At the hybrid DFT (HSE06) level, MgCd2ZnSe4 (102) (I-4, #82) (terminated by Se over MgCd2ZnSe3, from the bulk band edges) shows an ionization potential (IP) of 6.5 eV.